Task: estimate the an independent-particle absorption spectrum (r2SCAN, shifted to G0W0's gap) result for triclinic As8O11 [P1].
Answer: birefringence at 230 nm 0.153, refractive index at 230 nm 2.15 and calculated height of the onset of absorption above the band gap 0.18 eV